DFT results

Calculations on a substrate-free ZrO2 film 6 cation layers thick, cut parallel to the (-111) plane of the monoclinic P21/c crystal (with 2 H2O taken up on each face, doped with 1 Si for Zr per 44 Å² cell, dopants in the second cation layer) with one-shot HSE06 on r2SCAN+rVV10 orbitals and geometries (remark: not checked against measurements) yield a solution energy (taking up α-cristobalite and giving off monoclinic ZrO2) of 1.709 eV per Si.

With HSE06, we obtain for substitutional Ge on the Zr site next to substitutional Mg on the Zr site in monoclinic ZrO2 [P21/c] (charge -1, spin 1/2, about C1 symmetry, nucleus: Ge with 6 O at 1.85 to 2.04 Å, part of the defect, 1.85 Å from the atom with the most spin) (remark: this charge is never the stable one; the isotropic part lacks core polarization) a principal ⁷³Ge hyperfine value (smallest in size) of 8.52 MHz, a principal ⁷³Ge hyperfine value (middle in size) of 8.67 MHz and a principal ⁷³Ge hyperfine value (largest in size) of 9.32 MHz.

With HSE06 ΔSCF on r2SCAN+rVV10 geometries, we obtain for a Ru atom (bonded to 2 O of the surface) of the adsorbed product of the step O-H* + O-Ru(C5H5)* → (O)2Ru* + CpH (earlier: RuCp2 binds at O-H and loses Cp as CpH) on a-SiO2 with OH coverage of 4.1 nm⁻² (areal coverage of 0.69 per square nanometer) (remark: not checked against measurements; one small patch, and a learned potential made the glass; the surface is metastable, as it has a lower form; the product may have lower forms; less sure, as electrons probably drifted into a level that the hole pulls down; about the mean of a spin-split line; functionals disagree widely; less sure for a transition metal in a compound) a core-level Ru 3d5/2 binding-energy shift (relative to Ru bonded to 10 C in gaseous RuCp2) of 3.92 eV.

Calculations on Nb substituted at the Ti position in non-crystalline TiSi (site-averaged) with r2SCAN (remark: a learned potential made the glass) yield a Bader charge of Nb of 0.67 e, a Bader volume of Nb of 16.1 Å³, a magnetic moment of Nb of 0 μB and a distance from Nb to its nearest atom of 2.59 Å.